Computed values

Mg/Zr co-substituted wurtzite GaN with cation-site fractions of 4.17% Mg and 4.17% Zr (0 GPa, one Ga$_{44}$Mg$_2$Zr$_2$N$_{48}$ quasirandom supercell, spatially uniform +P to −P switching through P6_3/mmc) was studied in HSE06 on r²SCAN+rVV10 geometries, where its computed band gap (at the transition state) equals 2.7 eV.
Within DFT (PBEsol), tin-doped tetragonal-phase HfO$_2$ (P42/nmc), doping level 37.5% of cation sites (zero stress, one Hf$_{20}$Sn$_{12}$O$_{64}$ special quasirandom structure (SQS)) (remark: not checked against measurements; the tetragonal cell is distorted, and is tetragonal only on average) is found to have a computed band gap (counting any defect levels) of 2.9 eV.
50 cation% Sc-doped layered hexagonal GaN (buckling suppressed, dopants filling complete columns parallel to c) (Ga$_{24}$Sc$_{24}$N$_{48}$ cell at its equilibrium lattice parameters) was studied in DFT (PBEsol) (remark: the same calculation in HSE06 missed its lab check), where its computed band gap (counting any defect levels) equals 1.4 eV.
a 5-layer stack of GaS in AbbA BccB AbbA BccB AbbA stacking (bottom-up stacking notation, uppercase anions) was studied in rev-vdW-DF2 with spin-orbit coupling (remark: not checked against measurements), where its computed band gap equals 1.7 eV.
layered hexagonal phase of GaN with an yttrium cation fraction of 33.3%, constrained to stay flat (in-plane cell vectors of the wurtzite phase's (0001) plane scaled by +2% biaxial strain, one special quasi-random Ga$_{32}$Y$_{16}$N$_{48}$ cell) was studied in HSE06 on r²SCAN+rVV10 geometries (remark: this method missed its lab check), where its computed band gap (counting any defect levels) equals 2.4 eV.
Within DFT (LDA), wurtzite Al0.75Sc0.25N with Si on 6.25% of the cation sites and compensating vacancies on 2.08% of the cation sites ((0001) film at +1% biaxial strain, one quasi-random Al32Sc12Si3N48 cell) (remark: the same calculation in HSE06 missed its lab check) is found to have a computed band gap (counting any defect levels) of 2.7 eV.
Within HSE06 on r²SCAN+rVV10 geometries, antipolar orthorhombic (Pbca) Hf0.5Zr0.5O2 with Ti on 6.25% of the cation sites (clamped to the polar phase's (111) plane at -2% biaxial strain, in its own lowest orientation, one quasi-random Hf15Zr15Ti2O64 cell) (remark: not checked against measurements) is found to have a computed band gap (counting any defect levels) of 4.8 eV.
Within hybrid DFT (HSE06), wurtzite Al0.75Sc0.25N with Mg on 8.33% of the cation sites and Zr on 8.33% of the cation sites (stress-free, one quasi-random Al28Sc12Zr4Mg4N48 cell) (remark: this method missed its lab check) is found to have a computed band gap (counting any defect levels) of 3.5 eV.